With r2SCAN + Boltzmann transport with a constant mean free path, we obtain for B2 TiOs [Pm-3m] (r2SCAN-relaxed structure) (remark: this method missed its lab check) a n$_H$(295 K) from the magnitude of the mean Hall coefficient of 1.78 ×10²² cm⁻³ and a Hall-effect mobility at 295 K per nm of carrier mean free path of 1.60 cm² V⁻¹ s⁻¹. With ωB97X-D3(BJ), we obtain for gaseous MoCl3I (name: trichloroiodomolybdenum) a center–ligand internuclear distance R(Mo–Cl) of 2.220 angstrom, a molybdenum–iodine distance of 2.541 angstrom, an angle Cl-Mo-Cl of 112 degrees and a chlorine–molybdenum–iodine angle of 107 degrees. With transition-state theory on r2SCAN+rVV10, we obtain for RuO4 adsorbed on a full inhibitor layer of pivalic acid (bound by tBuCOOH + OH* → C5H9O2* + H2O; 2.8 per nm²) on amorphous SiO2 with 4.1 OH per nm² (1.45 nm² cell, gas at 10 Pa) (remark: not checked against measurements; one patch of a glass that a learned potential made; the slab has a lower form; with estimated vibrations) a common logarithm of the fraction of sites occupied by the intact molecule at equilibrium at 250 °C, disregarding reactions of -6.7. With LAK on r2SCAN geometries, we obtain for an O atom (bonded to 1 In, 1 Ga and 2 Zn; to 1 In, 1 Ga and 1 Zn without the defect; 3.70 Å from the defect) at an O vacancy holding one H (charge +1; as H on metal; the missing O was bonded to 1 In, 1 Ga and 1 Zn; nearest metals In at 1.9 Å, Ga at 2.3 Å, Zn at 2.4 Å, In at 2.8 Å and In at 3.4 Å) in amorphous InGaZnO4 (remark: such values missed their lab check; a learned potential made the glass) a ¹⁷O quadrupolar coupling constant C_Q of 3.37 MHz. With r2SCAN-D4//ωB97X-D3(BJ), we obtain for gaseous HfF4(OH2) (name: aquatetrafluorohafnium) (remark: not checked against measurements) a vertical ionization energy of 12.56 eV, an electron affinity at the fixed neutral geometry of 0.20 eV, an EA (adiabatic, anion made up of loosely associated fragments) of 0.17 eV and a VDE of the anionic complex of weakly interacting fragments of 2.73 eV. With harmonic transition-state theory on r2SCAN+rVV10//rev-vdW-DF2, we obtain for the reaction MoO(OH)Cl2* → MoO2Cl2* + H* on Mo/N-terminated β-Mo2N(001) (remark: the same calculation in rev-vdW-DF2 missed its lab check on barriers) a 200 °C forward rate constant, log10(k/s⁻¹) of 2.7, a 300 °C forward rate constant, log10(k/s⁻¹) of 4.4, a 400 °C forward rate constant, log10(k/s⁻¹) of 5.6 and a log10 of the reverse reaction rate per site in s⁻¹ at unit coverages and 300 °C of -2.1. Calculations on a primary knock-on nitrogen atom in silicon nitride (Si$_3$N$_4$) (β-Si3N4 structure, on a threefold axis, bonded to 3 Si, 182-atom cell at 0 K, kicked along [-0.81 1 -0.19 -0.42], 18° from pointing at a bonded neighbour, on a line that passes 0.6 Å from the Si atom 1.6 Å ahead) with r2SCAN molecular dynamics yield a maximum kinetic energy of any atom other than the PKA at a recoil energy of 11.9 eV of 4.7 eV, a maximum kinetic energy of any atom other than the PKA at a recoil energy of 14.3 eV of 6.0 eV, a maximum kinetic energy of any atom other than the PKA at a recoil energy of 17.2 eV of 7.3 eV, a maximum kinetic energy of any atom other than the PKA at a recoil energy of 20.6 eV of 8.9 eV, a maximum kinetic energy of any atom other than the PKA at a recoil energy of 24.8 eV of 10.9 eV and a maximum kinetic energy of any atom other than the PKA at a recoil energy of 29.7 eV of 13.1 eV. Calculations on the reaction Ru(CH2CHCHCH2)(PhEt)* → Ru(PhEt)* + CH2CHCHCH2* on Ru(0001) precovered with 10.1 H per nm² (1.59 nm² cell, PhEt: ethylbenzene) with RPBE//rev-vdW-DF2 (remark: the barrier may be far too high, as the path may not begin at the reactant's lowest pose; the search may have missed a lower arrangement of the layer; the saddle is mainly another motion than the bond's breaking) yield an E$_a$ from the adsorbed reactant of 1.58 eV, an energy of the activated complex relative to the reactant in the gas phase of 1.60 eV and a change in apparent activation energy relative to the clean surface, both measured from the gas phase of 1.14 eV. With r2SCAN+rVV10, we obtain for GaN (wurtzite), In content 33.3% of cation sites ((0001) film, 0% epitaxial strain, one Ga$_{32}$In$_{16}$N$_{48}$ SQS supercell, single-domain state) a frozen-ion piezoelectric constant e33 of -0.85 C/m², an internal-strain part of the piezoelectric stress constant e33 of 1.83 C/m² and a C33 (clamped-ion) of 404 GPa. Calculations on the gas-phase ligand exchange BBr3 + AlH3 → BHBr2 + AlH2Br with PBE0-D3(BJ)//ωB97X-D3(BJ) (remark: not checked against measurements) yield a 298 K enthalpy of the transition structure for elementary step 2 of 2 on the singlet PES relative to infinitely separated reactants of -115.9 kJ mol⁻¹. Calculations on gaseous SiOClBr (name: bromochlorooxosilicon) with ωB97X-D3(BJ) yield a Si Hirshfeld charge of 0.50 e, an O Hirshfeld charge of -0.45 e, a Cl Hirshfeld charge of -0.04 e and a Br Hirshfeld charge of -0.01 e. With PBE0-D3(BJ)//ωB97X-D3(BJ), we obtain for the S$_2$ + S channel of gas-phase S$_3$ dissociation (parent molecule: trisulfur) (remark: not checked against measurements) a bond cleavage energy at 0 K of 2.57 eV. Calculations on the adsorbed (CH$_3$)$_3$CNH$_2$ species on the N-terminated (10-11) facet of ε-phase TaN with r2SCAN+rVV10//rev-vdW-DF2 (remark: the same calculation in rev-vdW-DF2 missed its lab check on binding energies) yield a harmonic free energy of adsorption at 10 Pa and 200 °C of -0.82 eV, a harmonic free energy of adsorption at 10 Pa and 300 °C of -0.55 eV and a harmonic free energy of adsorption at 10 Pa and 400 °C of -0.29 eV. Calculations on the exchange equilibrium [Hf(OH)$_6$]^2- + Cl^- + H^+ <=> [HfCl(OH)$_5$]^2- + H$_2$O in aqueous medium with r2SCAN-D4/SMD//B3LYP-D4 with no outer waters and a literature proton hydration energy (remark: not checked against measurements, and ωB97M-V/SMD's mean absolute error on binding constants is 8.1 log units) yield a log10 equilibrium constant (25 °C) of 15.5. Calculations on MeCHO adsorbed on Co(0001), with a full layer of H in fcc hollows (coverage 1.19 per nm², intact) with r2SCAN+rVV10 (remark: not checked against measurements; at best metastable, as a reacted form is lower in r2SCAN+rVV10) yield an energy of adsorption, negative when adsorption is favorable of -0.29 eV. Calculations on an N atom (bonded to 3 C, and to Al of the surface) of intact adsorbed NMe3 on clean (0001)-oriented α-Al$_2$O$_3$ surface (surface coverage 0.73 nm⁻²) with r2SCAN on r2SCAN+rVV10 geometries yield a ground-state q$_{Bader}$(N) of -1.28 e, an atoms-in-molecules (AIM) charge on N with the core vacancy present and its charge counted of -1.22 e and a number of electrons gained by the adsorbate on core-hole formation from Bader analysis, which overestimates the charge transfer of 0.10. Calculations on $\mathrm{v_{C}}$ in 4H-silicon carbide (4H polytype, charge -2, on the C site with 4 Si at 1.89 Å, atom: C with 4 Si at 1.85 to 2.14 Å, 3.0 Å from the defect) with PBEsol ΔSCF on r2SCAN geometries (remark: such values missed their lab check) yield a C 1s XPS chemical shift vs. the equivalent site in the defect-free crystal of -1.25 eV and a C 1s binding energy minus its site-averaged value in the defect-free lattice of -1.23 eV. With optB88-vdW//rev-vdW-DF2, we obtain for the reaction CoCp2(g) + 2 Al(CH3)2Cl(g) + 6 H2(g) → CoAl(s) + Al(CH3)Cl2(g) + 2 CH3CHCH2(g) + 2 C2H4(g) + CH3(g) + 2 CH4(g) (remark: this method missed its lab check, putting depositions too far uphill) a ΔE$_{elec}$ of reaction of -2.58 eV, a ΔG at 200 °C with each gas at 1 bar of -1.47 eV, a ΔG at 300 °C with each gas at 1 bar of -1.43 eV and a ΔG at 400 °C with each gas at 1 bar of -1.36 eV. With ωB97M-V//r2SCAN+rVV10, we obtain for the reaction Ru(tmm)(CO)3 → Ru(tmm)(CO)2* + CO (Ru(tmm)(CO)3 = tricarbonyl(trimethylenemethane)ruthenium) at a full inhibitor layer of butylphosphonic acid (bound by BuPO3H2 + OH* → PC4H10O3* + H2O; 3.3 per nm²), less one molecule per cell, on amorphous HfO$_2$ with 6.7 OH/nm² (1.19 nm² supercell) (remark: not checked against measurements; one patch of a glass that a learned potential made) a ΔE$_r$ for forming the adsorbed products from the non-interacting reactants of 0.67 eV and a ΔE$_r$ for non-interacting reactants going to non-interacting products of 0.82 eV. With r2SCAN+rVV10, we obtain for tetragonal (P42/nmc) ZrO2 with La on 6.25% of the cation sites and Ta on 6.25% of the cation sites (clamped to the polar phase's (001) plane at 0% biaxial strain, in its own lowest orientation, one quasi-random Zr28La2Ta2O64 cell) an effective coordination number of oxygen of 3.1 and a mean bond distance of O to its bonded neighbours of 2.137 angstrom. Calculations on GaN (wurtzite), Er content 25% of cation sites (stress-free, one Ga$_{36}$Er$_{12}$N$_{48}$ SQS, homogeneous ferroelectric reversal along the path through the layered-hexagonal nonpolar reference) with HSE06 on r2SCAN+rVV10 geometries (remark: not checked against measurements) yield a ferroelectric switching barrier of 315.9 meV per formula unit. Calculations on the loss of Br⁻ from MoClBr$_2$ on gas-phase electron attachment to leave neutral MoClBr with ωB97M-V//ωB97X-D3(BJ) (remark: not checked against measurements) yield a thermodynamic threshold (T = 0 K) of -0.03 eV. With rev-vdW-DF2, we obtain for interstitial Mo inside the layer in free-standing monolayer 2H-MoSe2 (remark: the same atoms are lower as another defect; not checked against measurements) an E$_{form}$ (neutral, bcc Mo reference) of 4.59 eV, a defect formation energy in the neutral charge state, Mo-rich limit of 4.59 eV and a defect formation energy in the neutral charge state, Se-rich limit of 6.43 eV. Calculations on interstitial Zr in C [Fd-3m] (in the lowest form on its migration path) with DD-r2SCAN (remark: depends on the cell's size; the same calculation in r2SCAN missed its lab check) yield a lowest principal value of the force dipole tensor at defect charge q = 0 (positive when it dilates the crystal) of 54.1 eV, a P$_2$ (q = 0), elastic dipole tensor eigenvalue with P$_1$ ≤ P$_2$ ≤ P$_3$ (positive for expansion) of 63.8 eV and a largest principal value of the elastic dipole tensor in charge state 0 (positive for lattice expansion) of 125.4 eV.